Calculated properties

## AlBNSb (P3m1)
r2SCAN results
mean density of states in a window of roughly ±0.4 eV centred on EF: 0.147 states/eV per atom

## Co3Au3Sn2 (Pm)
HSE12s results
mean density of states in a window of roughly ±0.4 eV centred on EF: 0.248 states/eV per atom
maximum spin magnetic moment on a single atom: 1.991 μ_B

## SrPdIn3Ga (Cm), under uniaxial strain of -1.5% in the [010] direction
HSE06 results
mean density of states in a window of roughly ±0.4 eV centred on EF: 0.334 states/eV per atom
strain energy: 1.435 meV per atom
uniaxial stress (tension positive): -1.122 GPa

## Ba3SrNi2As2O12 (P-4m2)
r2SCAN results
remark: doubtful: a missing or small moment may come from starting with too little spin, or none
mean density of states in a window of roughly ±0.4 eV centred on EF: 0.336 states/eV per atom

## Au12Zn3Cu (Im-3m), under biaxial strain of +2.4% in the (001) plane
OFR2 results
remark: doubtful: the k-mesh, or the interpolation on it, may be too coarse
mean density of states in a window of roughly ±0.4 eV centred on EF: 0.322 states/eV per atom

## LaBiS (P4/nmm)
PBEsol results
remark: doubtful
mean density of states in a window of roughly ±0.4 eV centred on EF: 0.209 states/eV per atom

## Ni6Ag2Sn4BiSb (P1)
r2SCAN results
mean density of states in a window of roughly ±0.4 eV centred on EF: 0.458 states/eV per atom

## Ba3Sc2Cr2As2O5 (I4/mmm), -3% biaxial strain in the (100) plane
PBEsol results
mean density of states in a window of roughly ±0.4 eV centred on EF: 0.280 states/eV per atom
maximum spin magnetic moment on a single atom: 2.568 μ_B
strain energy: 14.10 meV per atom
average of the two in-plane principal stresses (tension taken as positive): -4.511 GPa

## Ta6Te (C2/c)
MS1 results
mean density of states in a window of roughly ±0.4 eV centred on EF: 0.678 states/eV per atom

## Zr2MnS4 (Fd-3m), spin-unpolarized
r2SCAN results
mean density of states in a window of roughly ±0.4 eV centred on EF: 0.831 states/eV per atom

## TaSn3S2Se6 (P3m1)
HSE06+D3(BJ) results
mean density of states in a window of roughly ±0.4 eV centred on EF: 0.151 states/eV per atom

## BaV4O6 (P4/mmm)
SCAN+rVV10 results
mean density of states in a window of roughly ±0.4 eV centred on EF: 0.363 states/eV per atom

## Sn6TeSe (Pmm2), under biaxial strain of +1.6% in the (010) plane
LDA results
remark: doubtful
mean density of states in a window of roughly ±0.4 eV centred on EF: 0.412 states/eV per atom
strain energy: 6.012 meV per atom

## Ta3Nb2CrC6 (P3m1)
optB86b-vdW results
mean density of states in a window of roughly ±0.4 eV centred on EF: 0.400 states/eV per atom
spin polarisation of the electronic states near the Fermi level: 14.73 %
maximum spin magnetic moment on a single atom: 1.750 μ_B

## LaRuMnSi2 (F222)
PBEsol results
mean density of states in a window of roughly ±0.4 eV centred on EF: 0.718 states/eV per atom
spin polarisation of the electronic states near the Fermi level: -30.51 %
maximum spin magnetic moment on a single atom: 2.066 μ_B
energy relative to the I-4m2 ordering: 19.75 meV per atom

## Co3NiSe4S4 (C2/m)
r2SCAN+rVV10 results
mean density of states in a window of roughly ±0.4 eV centred on EF: 0.529 states/eV per atom

## α-ThSi2-type LaSi2 (I41/amd)
PBEsol results
mean density of states in a window of roughly ±0.4 eV centred on EF: 0.534 states/eV per atom

## Pb2TeSe (Ima2), in the In2TeSe lattice
PBEsol results
mean density of states in a window of roughly ±0.4 eV centred on EF: 0.354 states/eV per atom

## HfTiPd4 (P4/mmm)
r2SCAN results
mean density of states in a window of roughly ±0.4 eV centred on EF: 0.562 states/eV per atom
energy relative to the Cmmm ordering: 2.721 meV per atom

## VSn2Pt2Te10 (P-3m1)
rev-vdW-DF2 results
mean density of states in a window of roughly ±0.4 eV centred on EF: 0.596 states/eV per atom
spin polarisation of the electronic states near the Fermi level: 26.19 %
maximum spin magnetic moment on a single atom: 1.740 μ_B

## TaSn3S8 (P-3m1), under biaxial strain of -1.5% in the (0001) plane
rev-vdW-DF2 results
mean density of states in a window of roughly ±0.4 eV centred on EF: 0.181 states/eV per atom
strain energy: 5.168 meV per atom
average of the two in-plane principal stresses (tension taken as positive): -2.514 GPa

## CrCoPt6 (P4mm)
r2SCAN+rVV10 results
mean density of states in a window of roughly ±0.4 eV centred on EF: 0.990 states/eV per atom
maximum spin magnetic moment on a single atom: 3.239 μ_B

## W2VSnSe8 (P3m1)
rev-vdW-DF2 results
mean density of states in a window of roughly ±0.4 eV centred on EF: 0.542 states/eV per atom
spin polarisation of the electronic states near the Fermi level: 18.05 %
maximum spin magnetic moment on a single atom: 1.029 μ_B

## Sr2Mg2SiGe (P4mm)
r2SCAN+SOC results
mean density of states in a window of roughly ±0.4 eV centred on EF: 0.081 states/eV per atom